Formula  Space group  Method  Remark  Result
Sr2AgCuS2F2  P-4m2  DFT (r2SCAN)  doubtful  harmonic mean of the directional hole effective masses 1.052 m₀
orthorhombic NiPtFe4  Cmmm  MVS  -  calculated band gap Eg 0.00 eV